Formula & Space group & System & Functional & Remark & Result \\
\hline
ordered InP0.8As0.2 & R-3m & - & r2SCAN & doubtful & density of states within about 0.2 eV of the Fermi level 0.404 states/eV per atom \\
Al5Ga2InP8 & Pm & B(Al) (site 3 of 5), 1 out of 10 & HSE06 & doubtful: it includes the strain energy of another functional's geometry & substitution energy 1.98 eV \\
(110)-oriented AlAuTa2 surface & P4mm & 10.1-Å-thick slab & HSE06 & doubtful: it includes the strain energy of another functional's geometry & surface energy 2.06 J/m2 \\
(100)-oriented LaSi4Sr surface & I-4m2 & 4.4-Å-thick slab & r2SCAN+SOC & - & density of states within about 0.2 eV of the Fermi level 0.605 states/eV per atom \\
(010)-oriented CFe2Sn2Y2 surface & C2/m & 6.1-Å-thick slab & PBEsol & - & work function 4.09 eV \\
Al2Au2Sr & - & thin (100)-oriented layer, ~9 Å thick, indexed on the ordered crystal's axes, outermost Al replaced by Ga & PBEsol & - & mean distance to the nearest neighbour 2.695 Å; height between the outermost atoms 6.498 Å; distance from a replaced site to the nearest atom of the rest of the film 2.569 Å \\
Zn2SSe & Pmc21 & neutral Zn vacancy (site 1 of 4), 32-atom cell, from the pure elements & r2SCAN+D4 & - & formation energy 3.78 eV \\
AlAu5 & - & thin (10-10)-oriented layer, film thickness ca. 13 Å, Miller–Bravais indices {11-20} in the hexagonal parent, Hg substitution at the outermost Au positions & HISS & - & density of states within about 0.2 eV of the Fermi level 0.268 states/eV per atom \\